Calculated properties

- MgY2HfO6 (space group P21/c), (010) surface, 5.7 Å film: HISS (remark: doubtful: it includes the strain energy of another functional's geometry) surface formation energy 1.50 J m⁻²
- Mg₃La₄Y(110) slab (space group P4/mmm, #123), 5.4 Å thick film: GGA-PBEsol surface formation energy 0.85 J m⁻²
- Y₂ScNiCu₂Al₃ (space group Amm2, #38), neutral native Al interstitial, supercell size: 36 atoms, reference: pure elements: OFR2 (remark: doubtful: it includes the strain energy of another functional's geometry) formation energy E_f 1.01 eV
- MgAgSn(110) slab (space group I4/mmm, #139), 6.8 Å thick film: N12 calculated bandgap energy 0.00 eV